Ti3MnRh4 (space group P4/mmm, #123), neutral titanium-site vacancy (V_Ti) (next to 8 Rh and 6 Ti), vs. pure elements, 32 atoms/cell by DFT-r2SCAN (remark: not the ground state; doubtful: it includes the strain energy of another functional's geometry) => defect formation energy 1.30 eV
VPt14Ni (space group P4/mmm), neutral Pt vacancy (site 2 of 5), 32-atom cell, from the pure elements by MACE-MPA-0 (machine-learned potential) => defect formation energy 0.71 eV
Zr5Si4 (space group P63/mcm), neutral Zr vacancy (7-fold site), 36-atom cell, Si-rich by DFT-r2SCAN => defect formation energy 2.40 eV
LaCoIrGe2 (space group I-4m2, #119), neutral lanthanum-on-iridium antisite (La_Ir), vs. pure elements, 25 atoms/cell by DFT-PBEsol => defect formation energy 3.07 eV
CoPt3Ni2 (space group C2/m, #12), neutral platinum-on-nickel antisite (Pt_Ni) (site 3 of 3), vs. pure elements, 36 atoms/cell by DFT-PBEsol => defect formation energy 0.29 eV
ordered Ge0.25Si0.75 (space group Pmm2, #25), neutral silicon-site vacancy (V_Si) (next to 1 Ge and 3 Si), in the germanium-rich limit, using a cell of 32 atoms by DFT-r2SCAN => defect formation energy 3.75 eV
KThCuS3 (space group Cmcm, #63), neutral thorium-site vacancy (V_Th), vs. pure elements, 36 atoms/cell by DFT-PBEsol => defect formation energy 9.88 eV
RuFeP4 (space group P2/m, #10), neutral ruthenium-site vacancy (V_Ru), vs. pure elements, 24 atoms/cell by DFT-r2SCAN => defect formation energy 4.30 eV
Ga4Al2N3P3 (space group P2), neutral Al vacancy (site 2 of 2), 24-atom cell, from the pure elements by SevenNet-l3i5+D3(BJ) (machine-learned potential) => defect formation energy 2.57 eV
lutetium disilicate (space group P21/m, #11), neutral oxygen-site vacancy (V_O) (site 1 of 5), vs. pure elements, 44 atoms/cell by DFT-HSE06 => defect formation energy 5.87 eV
BaO2F (space group R3m, #160), neutral oxygen-site vacancy (V_O) (5-fold site), vs. pure elements, 32 atoms/cell by DFT-r2SCAN => defect formation energy 0.95 eV
MnNiSe2 (space group P-3m1, #164), neutral selenium-site vacancy (V_Se), vs. pure elements, 36 atoms/cell by DFT-PBEsol => defect formation energy 1.98 eV
La3InO3 (space group C2/m), neutral C interstitial, 28-atom cell, from the pure elements by DFT-PBEsol (remark: doubtful: it relaxed to a cell whose proportions differ from the given one's by over 8%) => defect formation energy 1.53 eV
Ti5Ru6Al (space group Immm, #71), neutral titanium-on-ruthenium antisite (Ti_Ru) (next to 2 Al and 6 Ti), vs. pure elements, 24 atoms/cell by optB88-vdW (remark: doubtful: it includes the strain energy of another functional's geometry) => defect formation energy 2.05 eV
TaNi6Zn (space group P-6m2, #187), neutral zinc-on-nickel antisite (Zn_Ni) (site 1 of 2), vs. pure elements, 24 atoms/cell by PET-OMat-S (machine-learned potential) => defect formation energy 0.20 eV
Hf3C2N (space group P-3m1, #164), neutral nitrogen-on-carbon antisite (N_C), vs. pure elements, 54 atoms/cell by DFT-PBEsol => defect formation energy -1.83 eV
Ag4Zn3 (space group I4/mmm, #139), neutral silver-on-zinc antisite (Ag_Zn) (next to 4 Ag and 8 Zn), in the zinc-rich limit, using a cell of 35 atoms by DFT-r2SCAN (remark: doubtful) => defect formation energy 0.01 eV
Hf3Zr2C3N2 (space group P1), neutral Hf-on-Zr antisite (site 1 of 2), 30-atom cell, from the pure elements by DFT-PBEsol => defect formation energy -0.06 eV
Ca2Pd3Sb4 (space group I4/mmm), neutral Sb-on-Pd antisite (site 3 of 3), 36-atom cell, from the pure elements by DFT-PBEsol => defect formation energy 2.27 eV
NbCo7 (space group Fm-3m), neutral Nb vacancy, 32-atom cell, Nb-rich by DFT-PBEsol => defect formation energy 2.12 eV
SnGe4Si (space group Cm, #8), neutral germanium-on-tin antisite (Ge_Sn) (next to 2 Ge and 2 Si), vs. pure elements, 36 atoms/cell by DFT (LDA) => defect formation energy -0.14 eV
MgCd2SeTe2 (space group Cm, #8), neutral selenium-site vacancy (V_Se) (next to 2 Cd and 2 Mg), vs. pure elements, 36 atoms/cell by DFT-PBEsol => defect formation energy 3.21 eV
TiV4Mo3 (space group P4/mmm, #123), neutral titanium-site vacancy (v_Ti), vs. pure elements, 32 atoms/cell by DFT-r2SCAN => defect formation energy 2.90 eV
PtPd4Ni4 (space group I4/mmm, #139), neutral oxygen interstitial (O_i), vs. pure elements, 27 atoms/cell by r2SCAN-L (remark: doubtful: it includes the strain energy of another functional's geometry) => defect formation energy 0.42 eV